The reaction La* + 3 Cl* + CH3OH(g) → La vacancy + LaCl2(OCH3)(g) + HCl(g) at a top La atom (originally bonded to 8 Cl) on LaCl3 surface with (10-10) orientation (1.96 nm² supercell) was studied in RPBE//r2SCAN+rVV10 (remark: r2SCAN+rVV10 missed its lab check on which materials etch), where its overall reaction energy per atom removed equals 2.61 eV. Within ωB97M-V//r2SCAN+rVV10, the etch reaction ScF3(s) + NMe3(g) → ScF3(NMe3)(g) of bulk ScF3 crystal (space group Pm-3m) (remark: only r2SCAN+rVV10 has a lab check's verdict) is found to have an overall reaction energy per atom removed of 2.10 eV. The reaction Sr* + 2 F* + 2 iPrOH(g) → Sr vacancy + Sr(OiPr)2(g) + 2 HF(g) at a top Sr atom (originally bonded to 7 F) on SrF2(111) (1.29 nm² cell) was studied in HSE06-D3(BJ)//r2SCAN+rVV10 (remark: r2SCAN+rVV10 missed its lab check on which materials etch), where its overall reaction energy per atom removed equals 7.97 eV. Within r2SCAN+rVV10, the reaction Mn* + 2 Cl* + 2 NH3(g) → Mn vacancy + Mn(NH2)2(g) + 2 HCl(g) at a top Mn atom (originally bonded to 5 Cl) on MnCl2 surface with (10-14) orientation (1.58 nm² supercell) (remark: this method missed its lab check on which materials etch) is found to have an overall reaction energy per atom removed of 5.55 eV. The etch reaction Ni(s) + 2 CO(g) → Ni(CO)2(g) of Ni bulk crystal (space group Fm-3m) was studied in r2SCAN+rVV10 (remark: not checked against measurements), where its overall reaction energy per atom removed equals 0.34 eV. The etch reaction CuO(s) + 2 H(Me2amd)(g) → Cu(Me2amd)2(g) + H2O(g) (Me2amd = N,N'-dimethylacetamidinate) of bulk CuO crystal (space group P21/c) was studied in HSE06-D3(BJ)//r2SCAN+rVV10 (remark: only r2SCAN+rVV10 has a lab check's verdict; r2SCAN+rVV10 distorts this crystal's cell), where its overall reaction energy per atom removed equals 1.08 eV. Within r2SCAN+rVV10, the reaction In* + 3 F* + NMe3(g) → In vacancy + InF3(NMe3)(g) at a top In atom (originally bonded to 3 O and 3 F) on fluorinated (111) facet of bixbyite In2O3 carrying 3.4 F per square nanometre (1.78 nm² supercell) (remark: not checked against measurements) is found to have an overall reaction energy per atom removed of 4.84 eV. Within r2SCAN+rVV10, the etch reaction BaF2(s) + 2 PMe3(g) → BaF2(PMe3)2(g) of bulk BaF2 crystal (space group Fm-3m) is found to have an overall reaction energy per atom removed of 2.83 eV.